formula & case & method & remark & mean tilt of the tails from the surface normal [degrees] \\
\hline
bare W(110) & ordered monolayer of the phosphonic acid C8H19O3P (R-PO(OH)2 → RPO3* + H2, R = octyl), 4.04 molecules per nm², 2 per cell & rev-vdW-DF2 & this kind of calculation missed its lab check; such tilts were far too large & 42 \\
bare monoclinic HfO2(001) substrate & ordered monolayer of the alcohol C8H18O (R-OH → RO* + H*, R = octyl, H* on a surface anion), 2.53 molecules per square nanometre, with 2 in the computational cell & rev-vdW-DF2 & this kind of calculation missed its lab check; such tilts were far too large & 63.5 \\